{"formula": "α-cristobalite SiO2(101) with OSiMe3 and OH coverages of 2.4 and 2.4 nm⁻²", "case": "F atom (in CHF2; bonded to C; one of 2 alike) of reacted CF2 (turned into CHF2 (with H from the slab, on C)), θ = 0.61 nm⁻²", "xc": "r2SCAN ΔSCF on r2SCAN+rVV10 geometries", "remark": "its lab check passed, but had no case like this; one of several forms of this termination; other products may be lower", "core-level F 1s binding energy (from the vacuum level of the adsorbate-free surface, calibrated to one measured line) [eV]": 692.16}
{"formula": "bare (0001)-oriented ruthenium surface", "case": "F atom (bonded to C, and to Ru of the surface) of intact adsorbed CF2, θ = 0.99 nm⁻²", "xc": "r2SCAN ΔSCF on r2SCAN+rVV10 geometries", "remark": "its lab check passed, but had no case like this", "core-level F 1s binding energy (from the Fermi level, calibrated to one measured line) [eV]": 685.09}
{"formula": "bare monoclinic HfO2(-111)", "case": "F atom (bonded to C, and to Hf of the surface; one of 2 alike) of intact adsorbed octafluorocyclobutane, coverage 0.76 per nm²", "xc": "r2SCAN ΔSCF on r2SCAN+rVV10 geometries", "remark": "its lab check passed, but had no case like this", "core-level F 1s binding energy (from the vacuum level of the adsorbate-free surface, calibrated to one measured line) [eV]": 694.22}
{"formula": "F-covered Si(100)-p(2×1) with all dimers doubly occupied (one F per dimer Si)", "case": "surface F atom (bonded to Si of the adsorbate; 0.3 Å above the adsorbate-free surface's top heavy atom) beside reacted SiHCl3 (split into Cl2FHSi (with F from the slab, with no bond to the surface) and Cl (on Si)), θ = 0.85 nm⁻²", "xc": "r2SCAN ΔSCF on r2SCAN+rVV10 geometries", "remark": "its lab check passed, but had no case like this; other products may be lower", "core-level F 1s binding energy (from the vacuum level of the adsorbate-free surface, calibrated to one measured line) [eV]": 692.28}
{"formula": "clean α-Al2O3(0001)", "case": "F atom (bonded to C; one of 2 alike) of intact adsorbed CF3COOH, θ = 0.73 nm⁻²", "xc": "r2SCAN ΔSCF on r2SCAN+rVV10 geometries", "remark": "its lab check passed, but had no case like this; at best metastable, as a reacted form is lower; a bond of the surface opens", "core-level F 1s binding energy (from the vacuum level of the adsorbate-free surface, calibrated to one measured line) [eV]": 693.74}